Simulation summary

tetragonal ZrSiO4 in I41/amd, substitutional fluorine impurity at the oxygen site, overall spin moment 1 μB when the defect charge is 0, 0 μB when it is -1, metastable arrangement when it is 0 by r²SCAN + one-dimensional multiphonon theory with HSE06 coupling (remark: one charge is never the lowest (negative U); other routes probably dominate; such values missed their lab check badly, and real capture can be far faster) → direct multiphonon capture cross-section at 300 K (hole capture at charge -1) 2.2e-23 cm²
gaseous W(O)H, name: hydridooxotungsten by G0W0@ωB97X-D3(BJ)//ωB97X-D3(BJ) (remark: not checked against measurements) → binding energy of occupied level 7 (counted from the highest, with levels of like energy grouped) 13.4 eV, binding energy of occupied level 8 (counted from the highest, with levels of like energy grouped) 13.7 eV, binding energy of occupied level 9 (counted from the highest, with levels of like energy grouped) 28.3 eV
bare Cu(111), C atom (bonded to 3 H and O; C-O 1.40 Å) of intact adsorbed Al(OMe)3, coverage 1.14 per nm² by r²SCAN+rVV10 → shortest bond length C-H 1.09 Å, longest bond length C-H 1.10 Å, height above the adsorbate-free surface's top heavy atom 3.6 Å
orthorhombic Mo2C in Pbcn, vacancy-mediated migration of iridium, substituting for Mo, with an Mo vacancy partner, cell setting a < c < b by RPBE on r²SCAN geometries (remark: the same calculation in r2SCAN missed its lab check) → activation energy of diffusion at a fixed vacancy concentration 2.20 eV